formula	system	functional	remark	result
aqueous cleavage of the Ge-Ge bond of GeH2(GeH3)-GeH3 (a cluster model of germanium) by acid hydrolysis with H3O⁺	3 further explicit waters, etchant at 1 mol/L, an alternative to the lowest path found, dissociative path	LC-ωPBE-D3(BJ)/SMD//B3LYP-D4	this method missed its lab check; rough, as a constrained structure stands in for a saddle; ωB97M-V's barriers for Ge and SiGe are far above those from measured etch rates	Gibbs free energy of activation ΔG‡ at 25 °C for the greatest climb from the reactants or any previously reached minimum 200.7 kJ mol⁻¹
aqueous-phase reaction of HF plus H₃PO₄ with the low-k SiCOH model cluster Si(CH₃)(OH)₂–OSiH₃ that breaks the Si–O bond	3 further explicit waters, etchant at 1 mol/L, its parts already together, associative path	r²SCAN-D4/SMD//B3LYP-D4	this method missed its lab check	Gibbs free energy of activation ΔG‡ at 25 °C for the greatest climb from the reactants or any previously reached minimum 56.9 kJ mol⁻¹; log10(k_Eyring/s⁻¹) per bond at 25 °C with 1 mol/L pre-associated etchant 2.8
the aqueous cleavage of the Si-Cl bond of SiH(SiH3)2-Cl (a cluster model of silicon after a halogen's etch) by acid hydrolysis with H3O⁺	3 further explicit waters, etchant at 1 mol/L, direct path with no adduct	ωB97M-V/SMD//B3LYP-D4	this method missed its lab check; probably too high, as the hydronium must stay beside the bond	Gibbs free energy of activation ΔG‡ at 25 °C for the greatest climb from the reactants or any previously reached minimum 99.3 kJ mol⁻¹; log10 k (Eyring, per bond, k in s⁻¹, 25 °C, 1 M etchant) -4.6; log k2 (Eyring, per bond, k2 in M⁻¹ s⁻¹, 25 °C, infinite dilution) -4.6
splitting of Si(OH)F₂–CH₃ (a cluster mimicking low-k organosilica) at the Si–C bond by HF under aqueous conditions	3 further explicit waters, etchant at 1 mol/L, associative path	LC-ωPBE-D3(BJ)/SMD//B3LYP-D4	this method missed its lab check	Gibbs free energy of activation ΔG‡ at 25 °C for the greatest climb from the reactants or any previously reached minimum 148.2 kJ mol⁻¹; log10 k (Eyring, per bond, k in s⁻¹, 25 °C, 1 M etchant) -13.2
Si-Si bond oxidation in an aqueous medium with HO₂⁻ as the oxidant (silicon represented by a Si(OH)₃-SiH₃ cluster)	3 further explicit waters, etchant at 1 mol/L, multistep oxidation	PBE0-D3(BJ)/SMD//B3LYP-D4	this method missed its lab check	Gibbs free energy of activation ΔG‡ at 25 °C for the greatest climb from the reactants or any previously reached minimum 34.4 kJ mol⁻¹; log10 k (Eyring, per bond, k in s⁻¹, 25 °C, 1 M etchant) 6.8
reaction in which HOCl oxidizes the Si-Si bond of the silicon model cluster Si(SiH₃)₂(OH)-SiH₃ in water	3 further explicit waters, etchant at 1 mol/L, one-step oxidation	ωB97M-V/C-PCM//B3LYP-D4	this method missed its lab check	Gibbs free energy of activation ΔG‡ at 25 °C for the greatest climb from the reactants or any previously reached minimum 82.8 kJ mol⁻¹; log10 k (Eyring, per bond, k in s⁻¹, 25 °C, 1 M etchant) -1.7
aqueous cleavage of the B-O bond of B(OH)2-OSi(OH)3 (a cluster model of borosilicate glass) by NH2OH (by its O)	3 further explicit waters, etchant at 1 mol/L, an alternative to the lowest path found, associative path	LC-ωPBE-D3(BJ)/SMD//B3LYP-D4	this method missed its lab check	Gibbs free energy of activation ΔG‡ at 25 °C for the greatest climb from the reactants or any previously reached minimum 54.9 kJ mol⁻¹
aqueous oxidation of the Si-H bond of Si-H at a corner of a ten-atom cage cut from silicon and capped with H, as on a (111) face (a cluster model of silicon) by H2O2	3 further explicit waters, etchant at 1 mol/L, an alternative to the lowest path found, one-step oxidation	PBE0-D3(BJ)/SMD//B3LYP-D4	this method missed its lab check	Gibbs free energy of activation ΔG‡ at 25 °C for the greatest climb from the reactants or any previously reached minimum 133.7 kJ mol⁻¹
the aqueous cleavage of the Si-O bond of Si((CH2)3NH2)(OH)2-OSiH3 (a cluster model of a low-k film or a silane's monolayer) by HF	3 further explicit waters, etchant at 1 mol/L, associative path	r²SCAN-D4/SMD//B3LYP-D4	this method missed its lab check	Gibbs free energy of activation ΔG‡ at 25 °C for the greatest climb from the reactants or any previously reached minimum 54.5 kJ mol⁻¹; log10 k (Eyring, per bond, k in s⁻¹, 25 °C, 1 M etchant) 3.3
Ge–Te bond cleavage in GeH₂(OH)-TeGeH₃ (a cluster model of GeTe) by HBr in aqueous solution	3 further explicit waters, etchant at 1 mol/L, its parts already together, direct path with no adduct	r²SCAN-D4/SMD//B3LYP-D4	this method missed its lab check; the vibrations don't confirm a saddle	Gibbs free energy of activation ΔG‡ at 25 °C for the greatest climb from the reactants or any previously reached minimum 63.3 kJ mol⁻¹; log10(k_Eyring/s⁻¹) per bond at 25 °C with 1 mol/L pre-associated etchant 1.7
H₃PO₄-induced Ge-Ge bond breaking in GeH₂(GeH₃)-GeH₃ (a germanium cluster model) in water	3 further explicit waters, etchant at 1 mol/L, direct path with no adduct	PBE0-D3(BJ)/SMD//B3LYP-D4	this method missed its lab check; ωB97M-V's barriers for Ge and SiGe are far above those from measured etch rates	Gibbs free energy of activation ΔG‡ at 25 °C for the greatest climb from the reactants or any previously reached minimum 168.2 kJ mol⁻¹; log10 k (Eyring, per bond, k in s⁻¹, 25 °C, 1 M etchant) -16.7
SiH(SiH₃)₂-H + H₂SO₅ reaction (aqueous Si-H oxidation, cluster model of Si)	3 further explicit waters, etchant at 1 mol/L, its parts already together, one-step oxidation	ωB97M-V/C-PCM//B3LYP-D4	this method missed its lab check; B3LYP-D4 and ωB97M-V disagree, so the saddle may be misplaced; probably too high, as this functional overestimates saddles with a long O-O bond	Gibbs free energy of activation ΔG‡ at 25 °C for the greatest climb from the reactants or any previously reached minimum 153.8 kJ mol⁻¹; log10(k_Eyring/s⁻¹) per bond at 25 °C with 1 mol/L pre-associated etchant -14.2
the aqueous cleavage of the Si-Si bond of Si(OH)3-SiH2OH (a cluster model of silicon) by OH⁻	3 further explicit waters, etchant at 1 mol/L, associative path	PBE0-D3(BJ)/SMD//B3LYP-D4	this method missed its lab check	Gibbs free energy of activation ΔG‡ at 25 °C for the greatest climb from the reactants or any previously reached minimum 53.1 kJ mol⁻¹; log10 k (Eyring, per bond, k in s⁻¹, 25 °C, 1 M etchant) 3.5
wet-chemical oxidation of the Ge–Ge bond in the germanium model Ge(GeH₃)₃-GeH₃ with aqueous H₂O₂ as the oxidant	3 further explicit waters, etchant at 1 mol/L, one-step oxidation	LC-ωPBE-D3(BJ)/SMD//B3LYP-D4	this method missed its lab check; B3LYP-D4 and ωB97M-V disagree, so the saddle may be misplaced; ωB97M-V's barriers for Ge and SiGe are far above those from measured etch rates	Gibbs free energy of activation ΔG‡ at 25 °C for the greatest climb from the reactants or any previously reached minimum 210.9 kJ mol⁻¹; log10 k (Eyring, per bond, k in s⁻¹, 25 °C, 1 M etchant) -24.1
the aqueous cleavage of the Si-Cl bond of Si(OSiH3)2(OH)-Cl (a cluster model of SiO2 with leftover Cl) by acid hydrolysis with H3O⁺	3 further explicit waters, etchant at 1 mol/L, associative path	r²SCAN-D4/SMD//B3LYP-D4	this method missed its lab check; probably too high, as the hydronium must stay beside the bond	Gibbs free energy of activation ΔG‡ at 25 °C for the greatest climb from the reactants or any previously reached minimum 65.8 kJ mol⁻¹; log10 k (Eyring, per bond, k in s⁻¹, 25 °C, 1 M etchant) 1.3
Ga–N bond cleavage by aqueous HCl in [Ga(OH)₃–NH₂]⁻ (a cluster model of GaN in alkaline solution)	3 further explicit waters, etchant at 1 mol/L, its parts already together, a path on which the metal first binds the new group	ωB97M-V/SMD//B3LYP-D4	this method missed its lab check; the metal has fewer neighbors than in many solids, so may react far more easily than its film; the metal may hold too few waters; ωB97M-V's barriers on metals are below measured ones	Gibbs free energy of activation ΔG‡ at 25 °C for the greatest climb from the reactants or any previously reached minimum 30.9 kJ mol⁻¹; log10(k_Eyring/s⁻¹) per bond at 25 °C with 1 mol/L pre-associated etchant 7.4
Si–H oxidation reaction between Si(OH)₂F-H and H₂O₂ in water	3 further explicit waters, etchant at 1 mol/L, multistep oxidation	LC-ωPBE-D3(BJ)/SMD//B3LYP-D4	this method missed its lab check	Gibbs free energy of activation ΔG‡ at 25 °C for the greatest climb from the reactants or any previously reached minimum 120.6 kJ mol⁻¹; log10 k (Eyring, per bond, k in s⁻¹, 25 °C, 1 M etchant) -8.3
aq. H₂O₂ oxidation of GeH(SiH₃)₂-SiH₃ (Ge-Si bond, SiGe cluster model)	3 further explicit waters, etchant at 1 mol/L, one-step oxidation	ωB97M-V/SMD//B3LYP-D4	this method missed its lab check; ωB97M-V's barriers for Ge and SiGe are far above those from measured etch rates	Gibbs free energy of activation ΔG‡ at 25 °C for the greatest climb from the reactants or any previously reached minimum 129.8 kJ mol⁻¹; log10 k (Eyring, per bond, k in s⁻¹, 25 °C, 1 M etchant) -9.9; log k2 (Eyring, per bond, k2 in M⁻¹ s⁻¹, 25 °C, infinite dilution) -9.9
the aqueous cleavage of the Hf-O bond of HfF3-OSi(OH)3 (a cluster model of a silicate of Hf) by acid hydrolysis with H3O⁺	3 further explicit waters, etchant at 1 mol/L, hydrolysis	r²SCAN-D4/SMD//B3LYP-D4	this method missed its lab check; the metal has fewer neighbors than in many solids, so may react far more easily than its film; the metal may hold too few waters; ωB97M-V's barriers on metals are below measured ones; forms with a further bridge, which can be much lower, were left out	Gibbs free energy of activation ΔG‡ at 25 °C for the greatest climb from the reactants or any previously reached minimum 31.8 kJ mol⁻¹; log10 k (Eyring, per bond, k in s⁻¹, 25 °C, 1 M etchant) 7.2
breaking of the silicon-silicon bond in Si(SiH₃)₂(OH)-SiH₃ (a molecular model of silicon) by the OH⁻ ion in water	3 further explicit waters, etchant at 1 mol/L, associative path	LC-ωPBE-D3(BJ)/SMD//B3LYP-D4	this method missed its lab check	Gibbs free energy of activation ΔG‡ at 25 °C for the greatest climb from the reactants or any previously reached minimum 59.7 kJ mol⁻¹; log10 k (Eyring, per bond, k in s⁻¹, 25 °C, 1 M etchant) 2.3
Ge–Si bond cleavage by aqueous OH⁻ in Ge(OSiH₃)₂(SiH₃)-SiH₃ (a cluster model of SiGe beneath its native oxide)	3 further explicit waters, etchant at 1 mol/L, associative path	LC-ωPBE-D3(BJ)/SMD//B3LYP-D4	this method missed its lab check; rough, as its top isn't a saddle; ωB97M-V's barriers for Ge and SiGe are far above those from measured etch rates	Gibbs free energy of activation ΔG‡ at 25 °C for the greatest climb from the reactants or any previously reached minimum 85.3 kJ mol⁻¹; log10 k (Eyring, per bond, k in s⁻¹, 25 °C, 1 M etchant) -2.2
aqueous oxidation of the Ge-H bond of GeH(GeH3)2-H (a cluster model of germanium) by H2O2 with NH3	3 further explicit waters, etchant at 1 mol/L, its parts already together, one-step oxidation	PBE0-D3(BJ)/SMD//B3LYP-D4	this method missed its lab check; B3LYP-D4 and ωB97M-V disagree, so the saddle may be misplaced; ωB97M-V's barriers for Ge and SiGe are far above those from measured etch rates	Gibbs free energy of activation ΔG‡ at 25 °C for the greatest climb from the reactants or any previously reached minimum 125.7 kJ mol⁻¹; log10(k_Eyring/s⁻¹) per bond at 25 °C with 1 mol/L pre-associated etchant -9.2
the aqueous cleavage of the Si-N bond of Si(NH2)2F-NHSiH3 (a cluster model of silicon nitride) by HF	2 further explicit waters, etchant at 1 mol/L, an alternative to the lowest path found, associative path	ωB97M-V/SMD//B3LYP-D4	this method missed its lab check; the vibrations don't confirm a saddle; ωB97M-V's Si-N barriers are far below those from measured etch rates	Gibbs free energy of activation ΔG‡ at 25 °C for the greatest climb from the reactants or any previously reached minimum 54.7 kJ mol⁻¹
F⁻-mediated splitting of Si(CH₂SiH₃)(OH)₂-NHSiH₃ (SiCN model cluster) at its Si–N bond under aqueous conditions	3 further explicit waters, etchant at 1 mol/L, associative path	ωB97M-V/SMD//B3LYP-D4	this method missed its lab check; ωB97M-V's Si-N barriers are far below those from measured etch rates	Gibbs free energy of activation ΔG‡ at 25 °C for the greatest climb from the reactants or any previously reached minimum 80.5 kJ mol⁻¹; log10 k (Eyring, per bond, k in s⁻¹, 25 °C, 1 M etchant) -1.3; log k2 (Eyring, per bond, k2 in M⁻¹ s⁻¹, 25 °C, infinite dilution) -1.3
reaction in which H₂O₂ oxidizes the Si-Si bond of the silicon model cluster SiF₃-SiH₃ in water	3 further explicit waters, etchant at 1 mol/L, multistep oxidation	r²SCAN-D4/SMD//B3LYP-D4	this method missed its lab check	Gibbs free energy of activation ΔG‡ at 25 °C for the greatest climb from the reactants or any previously reached minimum 27.5 kJ mol⁻¹; log10 k (Eyring, per bond, k in s⁻¹, 25 °C, 1 M etchant) 8.0
the aqueous cleavage of the Hf-O bond of Hf(OH)3-OZr(OH)3 (a cluster model of doped or mixed HfO2) by water	3 further explicit waters, in pure water, hydrolysis	r²SCAN-D4/SMD//B3LYP-D4	this method missed its lab check; the metal has fewer neighbors than in many solids, so may react far more easily than its film; the metal may hold too few waters; ωB97M-V's barriers on metals are below measured ones; forms with a further bridge, which can be much lower, were left out	Gibbs free energy of activation ΔG‡ at 25 °C for the greatest climb from the reactants or any previously reached minimum 49.6 kJ mol⁻¹; log10 of the Eyring rate constant per bond (s⁻¹) in pure water at 25 °C 4.1
aqueous cleavage of the Si-Si bond of SiH3-SiH3 (a cluster model of silicon) by OH⁻ with N(CH3)4⁺	3 further explicit waters, etchant at 1 mol/L, its parts already together, associative path	r²SCAN-D4/SMD//B3LYP-D4	this method missed its lab check	Gibbs free energy of activation ΔG‡ at 25 °C for the greatest climb from the reactants or any previously reached minimum 43.3 kJ mol⁻¹; log10(k_Eyring/s⁻¹) per bond at 25 °C with 1 mol/L pre-associated etchant 5.2
neutral Si–O bond hydrolysis in Si(OH)₃–OSiH₃ (SiO₂ cluster model) in water	3 further explicit waters, in pure water, an alternative to the lowest path found, associative path	PBE0-D3(BJ)/SMD//B3LYP-D4	this method missed its lab check	Gibbs free energy of activation ΔG‡ at 25 °C for the greatest climb from the reactants or any previously reached minimum 79.7 kJ mol⁻¹
the aqueous cleavage of the In-As bond of In(OH)2(H2O)-AsH2 (a cluster model of InAs) by HBr	3 further explicit waters, etchant at 1 mol/L, its parts already together, a path on which the metal first binds the new group	r²SCAN-D4/SMD//B3LYP-D4	this method missed its lab check; the metal has fewer neighbors than in many solids, so may react far more easily than its film; the metal may hold too few waters; ωB97M-V's barriers on metals are below measured ones	Gibbs free energy of activation ΔG‡ at 25 °C for the greatest climb from the reactants or any previously reached minimum 90.3 kJ mol⁻¹; log10(k_Eyring/s⁻¹) per bond at 25 °C with 1 mol/L pre-associated etchant -3.0
aqueous cleavage of the Si-B bond of Si(OH)3-BH3⁻ (a cluster model of boron-doped silicon) by OH⁻	3 further explicit waters, etchant at 1 mol/L, dissociative path	r²SCAN-D4/SMD//B3LYP-D4	this method missed its lab check; continuum solvation is poor at so high a charge	Gibbs free energy of activation ΔG‡ at 25 °C for the greatest climb from the reactants or any previously reached minimum 106.6 kJ mol⁻¹; log10 k (Eyring, per bond, k in s⁻¹, 25 °C, 1 M etchant) -5.9
breaking of the Ga-O bond by HCl(aq) in gallium silicate modeled as the cluster Ga(OH)₂(H₂O)-OSi(OH)₃	3 further explicit waters, etchant at 1 mol/L, its parts already together, a path on which the metal first binds the new group	PBE0-D3(BJ)/SMD//B3LYP-D4	this method missed its lab check; the metal has fewer neighbors than in many solids, so may react far more easily than its film; the metal may hold too few waters; ωB97M-V's barriers on metals are below measured ones; forms with a further bridge, which can be much lower, were left out	Gibbs free energy of activation ΔG‡ at 25 °C for the greatest climb from the reactants or any previously reached minimum 34.3 kJ mol⁻¹; log10(k_Eyring/s⁻¹) per bond at 25 °C with 1 mol/L pre-associated etchant 6.8
the aqueous cleavage of the Sn-O bond of Sn(OH)3-OSn(OH)2CH3 (a cluster model of a tin-oxo resist) by acid hydrolysis with H3O⁺	3 further explicit waters, etchant at 1 mol/L, hydrolysis	LC-ωPBE-D3(BJ)/SMD//B3LYP-D4	this method missed its lab check; the metal has fewer neighbors than in many solids, so may react far more easily than its film; the metal may hold too few waters; ωB97M-V's barriers on metals are below measured ones; forms with a further bridge, which can be much lower, were left out	Gibbs free energy of activation ΔG‡ at 25 °C for the greatest climb from the reactants or any previously reached minimum 58.1 kJ mol⁻¹; log10 k (Eyring, per bond, k in s⁻¹, 25 °C, 1 M etchant) 2.6